Simulation summary

Crystal	Symmetry	Case	Theory	Remark	Result
the product complex of the gas-phase ligand exchange ZrCl4 + Al(C2H5)3 → Zr(C2H5)Cl3 + Al(C2H5)2Cl	-	singlet	r2SCAN-D4//ωB97X-D3(BJ)	not checked against measurements	H_rel (298 K, separated reactants as zero) -86.0 kJ/mol
pseudomorphic Co on Ir(110)	-	-	RPBE	the same calculation in r2SCAN+rVV10 missed its lab check on wetting; two layers have merged into one denser, buckled layer	energy cost per atom of growing monolayer 3 from strain-free bulk metal -0.06 eV
Co substituting for Al at the Σ3 (112)[1-10] symmetric tilt grain boundary in CsCl-type RuAl	-	substituting on the most open Al site, one solute atom per 0.87 nm²	DFT (r2SCAN)	not checked against measurements; the host has moments that may be an artifact	energy of the segregated solute minus that of the solute on a substitutional site in bulk RuAl -0.18 eV
initially bare rutile TiO2(110), after adsorbing 3.5 HBr per nm²	-	1.15 nm² cell	HSE06//r2SCAN+rVV10	sensitive to the slab's thickness	vacuum-level shift ΔE_vac from the unmodified surface, with the slab-interior potential as reference 0.66 eV
free-standing (001) slab of polar orthorhombic (Pca21) HfO2 with 4 cation layers	-	polar axis [001], H2O-covered surfaces (2 H2O/26 Å² each)	HSE06 on r2SCAN+rVV10 geometries	not checked against measurements; it may have no barrier to the lower form; sensitive to the arrangement of H; only metastable; the k-mesh can miss a band edge	ionization potential of the positively poled surface 4.93 eV; ionisation energy at the polarisation's negative face 5.73 eV; χ (P⁺ surface) 0.71 eV; χ (P⁻ surface) 1.51 eV; calculated energy band gap (counting any surface states) 4.22 eV
Si(111)-H surface (one H on each top Si atom) at an adsorbed HF coverage of 2.6 per nm²	-	cell area 1.15 nm²	RPBE//r2SCAN+rVV10	a rebuilt layer, which a real surface needn't reach; r2SCAN+rVV10 missed its lab check on level shifts	vacuum-level shift ΔE_vac from the unmodified surface, with the slab-interior potential as reference 0.49 eV
wurtzite AlN	-	point defect As_{N}, energetically preferred configuration in each charge state	DFT (r2SCAN)	not checked against measurements	Ω_rel for q = +1 with E_F at the valence-band maximum 16.7 Å3; charge-state +1 relaxation volume, Fermi level pinned to the conduction band edge 23.5 Å3; biaxial strain coefficient of the formation energy ((001) plane, tensile strain positive) in charge state +1, Fermi energy at the valence-band maximum -334 meV/%; rate of change of formation energy with axial tensile strain, stress applied along [100] only, charge +1, electron chemical potential at the valence band maximum -119 meV/%
sinoite (N2OSi2)	-	point defect B_{Si}, charge -1, C1 symmetry, local vibrational mode: the highest of 3, mostly of atoms other than the defect's B, in a phonon gap	PBEsol at r2SCAN's lattice	its lab check passed, but had no case like this	harmonic vibrational wavenumber 844 cm^-1
zinc blende Al0.67Sc0.33N with La on 8.33% of the cation sites	-	stress-free, one quasi-random Al28Sc16La4N48 cell	HSE06 on r2SCAN+rVV10 geometries	not checked against measurements	relative energy (wurtzite phase = 0) 124.1 meV per formula unit
clean Cu(110) surface after uptake of 11.2 N atoms/nm²	-	reaction NH3(g) → N(surface) + 3/2 H2(g), cell area 0.72 nm²	r2SCAN+rVV10	this method missed its lab check; a rebuilt layer, which a real surface needn't reach	mean energy change of the reaction on going from zero to this coverage 1.51 eV
formation of P(O)(OH)2(OAs(OH)2) and As(OH)3 from H3PO4 and As(OH)2(OAs(OH)2) in water	-	1 M undissociated species in pure water, implicit solvent only	r2SCAN-D4/SMD//B3LYP-D4	checked against only a few measurements	free-energy change ΔG from reactants to products at 25 °C -15.7 kJ/mol
oxygen-vacancy–fluorine complex near the interface of an amorphous HfO2 film on amorphous InGaZnO4	-	d_int = 2.4 Å (in a-InGaZnO4, from interface #1)	DFT (r2SCAN)	one site in one model; includes a wider rearrangement of the stack; a lower structure may be missing; not checked against measurements	ΔE of the passivation reaction with F2 molecules as reference, E_F = midgap of a-InGaZnO4 (ΔE < 0 exothermic) -3.16 eV; energy change on passivation from HF, evolving 1/2 H2, with the Fermi level at midgap of amorphous InGaZnO4 (exothermic < 0) -0.34 eV
bulk Ir	Fm-3m	etch reaction Ir(s) + Hhfac(g) → Ir(hfac)(g) + 0.5 H2(g)	rev-vdW-DF2//r2SCAN+rVV10	only r2SCAN+rVV10 has a lab check's verdict	total reaction energy per atom removed 5.37 eV
normal Si–Si bond in the vicinity of the Si(001)-SiO2 interface (model no. 3)	-	1.6 Å into the Si from interface 1, total charge 0, reaction: Si-Si + HF → Si-F + H-Si	DFT (r2SCAN)	one path at one site in one model; an end point may not be fully relaxed; not checked against measurements	forward activation energy 1.79 eV; reverse barrier 2.03 eV; energy difference between final and initial states, E_f − E_i -0.24 eV
amorphous multicomponent oxide with In, Ga and Zn cations in a mole ratio of 2:2:1	-	O atom (bonded to 1 In and 3 Ga; 3.90 Å from the defect) at interstitial H (charge -1; as a hydroxyl; nearest metals Zn at 2.5 Å, In at 2.7 Å, In at 2.8 Å, Ga at 2.9 Å and Zn at 2.9 Å)	DFT (r2SCAN)	such values missed their lab check; a learned potential made the glass; it may ionize in a larger cell; metals trap two of the electrons, and in HSE06 such forms are almost never as stable as charge +1; includes a lasting rearrangement of the glass	¹⁷O quadrupolar coupling constant C_Q 2.21 MHz; electric field gradient asymmetry parameter 0.42
α-quartz SiO2	P3221	B migration by the interstitial mechanism, path: the lowest for long-range travel along one line, charge +3	hybrid DFT (HSE06)	a rival form or path lies close; not checked against measurements	lowest eigenvalue of the saddle-point elastic dipole tensor relative to the orientation-averaged ground state (positive for lattice expansion) -6.4 eV; middle principal value of the elastic dipole difference between the transition state and the orientational average of the ground state, positive for expansion -1.7 eV; ΔP_max, largest principal elastic dipole of the transition state after subtracting the orientation-averaged ground-state dipole (positive for dilatation of the crystal) 1.1 eV
the gas-phase dissociation GeH2(OH) → GeH(OH) + H	-	-	CCSD(T)//ωB97X-D3(BJ)	not checked against measurements	energy required to break the bond at T = 0 K 1.78 eV
free pair of neutral nitrogen and vanadium atoms	-	lowest electronic state found, head-on collision, vs. center-of-mass energy	scalar-relativistic CCSD(T)	not checked against measurements	turning-point distance for a collision energy of 1 eV 1.198 Å; turning-point distance for a collision energy of 3 eV 1.155 Å; turning-point distance for a collision energy of 10 eV 1.053 Å; turning-point distance for a collision energy of 30 eV 0.905 Å; turning-point distance for a collision energy of 100 eV 0.717 Å; turning-point distance for a collision energy of 300 eV 0.542 Å
Ru(0001), with a quarter layer of O in hcp hollows (2×2)	-	surface Ru atom (bonded to O and 9 Ru, and to Ru of the adsorbate; 1.1 Å below the adsorbate-free surface's top heavy atom) beside the adsorbed product of the step RuCp2 → Ru(C5H5)* + C5H5*, coverage 0.99 per nm²	r2SCAN on r2SCAN+rVV10 geometries	the product may have lower forms	ground-state QTAIM charge of Ru 0.19 e; Bader atomic charge q(Ru) in the core-hole final state, hole charge counted -0.13 e
the reaction SiF* → F* + Si* on Co/Si-terminated CoSi(100)	-	-	optB88-vdW//rev-vdW-DF2	the same calculation in rev-vdW-DF2 missed its lab check	activation energy from the adsorbed reactant 0.66 eV
amorphous InGaZnO4 of low density (4.75 g/cm³)	-	O vacancy holding two H (charge +1; as two H on metals; the missing O was bonded to 2 In and 1 Ga; nearest metals Ga at 1.7 Å, In at 2.0 Å, In at 2.4 Å, Ga at 3.3 Å and Zn at 3.9 Å)	LAK on r2SCAN geometries	not checked against measurements; a learned potential made the glass; the structure isn't a minimum in HSE06; this form is never the stable one in HSE06	rms width of the whole ESR spectrum from In, Ga and H hyperfine coupling 29.0 mT; rms width of the whole ESR spectrum from In, Ga and H hyperfine coupling with the dominant nucleus omitted 21.5 mT; spin participation ratio (as a fraction of a cell of about 170 atoms) 0.023
gas-phase dissociation tBu → CMe2 + CH3	-	parent molecule: tert-butyl radical	PBE0-D3(BJ)//ωB97X-D3(BJ)	not checked against measurements; a ground state's spin is unsure	energy required to break the bond at T = 0 K 4.22 eV
Ge(110), with one H on each top Ge atom	-	etch step (*Ge)(*GeH)GeF2 + HF(g) + H2O(g) → (*Ge)GeF3 + *GeH2 + H2O(g) (HF breaking the Ge-Ge chain bond, with H2O as the proton's relay; once the site has reacted with 1 HF), 1.36 nm² cell	HSE06-D3(BJ)//r2SCAN+rVV10	not checked against measurements	energy change on co-adsorbing the two unreacted molecules (negative means bound) -0.88 eV; ΔE (separated reactants → separated products) 0.20 eV; energy of reaction from infinitely separated reactants to surface-bound products prior to desorption -0.05 eV; E_des of the gaseous product 0.25 eV
ordered Hf0.5Zr0.5O2	Pc, monoclinic	point defect C_{O}, polar orthorhombic phase, Hf and Zr in alternate (001) planes, charge -1, spin 1/2, on the O site with 2 Hf and 2 Zr at a mean 2.19 Å, about C1 symmetry, nucleus: O with 2 Zr at 2.02 to 2.16 Å and 1 Hf at 2.15 Å, 2.84 Å from the atom with the most spin	r2SCAN on HSE06 geometries	this charge is never the stable one	¹⁷O nuclear quadrupole coupling e²Qq/h 1.36 MHz; net spin within the atom's Voronoi cell 0.016 electrons
β-ZrF4(-111)	-	reaction Zr* + F* + Ga(NMe2)3(g) → Zr(NMe2)* + GaF(NMe2)2(g) at a top Zr atom (originally bonded to 6 F), 1.80 nm² cell	ωB97M-V//r2SCAN+rVV10	not checked against measurements	energy of reaction for ligand uptake 0.12 eV
the gas-phase dissociative ionization e⁻ + Fe(dmbd)(CO)2 → Fe(dmbd)(CO)⁺ + CO + 2 e⁻	-	dmbd: 2,3-dimethylbutadiene	PBE0-D3(BJ)//ωB97X-D3(BJ)	not checked against measurements; a ground state's spin is unsure	thermochemical onset at 0 K 7.51 eV
polar orthorhombic (Pca21) ZrO2 with Ga on 6.25% of the cation sites and Ta on 6.25% of the cation sites	-	stress-free, one quasi-random Zr28Ga2Ta2O64 cell, single domain, axis 1 the long one and 3 along the polarization as counted from fluorite	DFT (r2SCAN)	not checked against measurements	elastic tensor component C11 290 GPa; elastic tensor component C22 369 GPa; elastic tensor component C33 379 GPa; elastic tensor component C23 123 GPa; elastic tensor component C13 81 GPa; elastic tensor component C12 106 GPa
clean W(110)	-	reaction AlMe2(OiPr) → AlC4H10O* + CH3* (AlMe2(OiPr) = isopropoxodimethylaluminium) at a full inhibitor layer of acetylacetone (enol) (bound by Hacac → C5H7O2* + ½ H2; 2.7 per nm²), supercell area of 1.48 nm²	optB88-vdW//r2SCAN+rVV10	not checked against measurements	reaction energy to the adsorbed products, relative to the separated reactants 0.03 eV
antiparallel bilayer of InSe sliding from AbbA BaaB to AbbA CbbC stacking	-	anion positions in capital letters, lowest atomic plane first	optB86b-vdW	not checked against measurements; sensitive to the choice of valence shells	interlayer binding energy (in AbbA CbbC stacking) 19.03 meV/Å²; sliding barrier (out of AbbA CbbC stacking) 23.80 meV per unit cell; sliding barrier per area (out of AbbA CbbC stacking) 1.699 meV/Å²; sliding barrier (out of AbbA BaaB stacking) 15.88 meV per unit cell; peak interlayer shear stress (out of AbbA CbbC stacking) 364 MPa
reaction Ge(NH2)(g) + e⁻ → Ge⁻(g) + NH2(g)	-	-	ωB97M-V//ωB97X-D3(BJ)	not checked against measurements	thermochemical onset at 0 K 2.47 eV
baddeleyite (O2Zr)	-	point defect Te_{O}, energetically preferred configuration in each charge state	hybrid DFT (HSE06)	the supercell may bias an open shell's anisotropy; not checked against measurements	lowest principal elastic dipole moment at charge -1 and E_F = E_v (positive sign: defect expands the lattice) 7.5 eV; intermediate principal double-force moment of the defect (elastic dipole, positive = expansive), charge -1, Fermi level at the top of the valence band 20.0 eV; P_1 in the -1 charge state for E_F = E_v (elastic dipole principal values ordered P_1 ≥ P_2 ≥ P_3, positive for dilatation of the crystal) 39.1 eV
amorphous multicomponent oxide with In, Ga and Zn cations in a mole ratio of 1:2:1	-	O atom (bonded to 1 In, 2 Ga and 1 Zn; 2.60 Å from the defect) at interstitial H (charge -1; as H on metal; nearest metals Zn at 1.7 Å, Ga at 1.9 Å, Ga at 2.5 Å, Ga at 2.8 Å and Zn at 3.1 Å)	LAK on r2SCAN geometries	such values missed their lab check; a learned potential made the glass; usually not the lowest form at this charge; includes a lasting rearrangement of the glass	¹⁷O quadrupolar coupling constant C_Q 1.26 MHz